Simulation summary

* Sr₄TiRuO₈ (Cmmm): DFT (LDA) (remark: doubtful: it includes the strain energy of another functional's geometry) mixing enthalpy with respect to I4/mmm Sr₂TiO₄ and I4/mmm Sr₂RuO₄ 7.861 meV atom⁻¹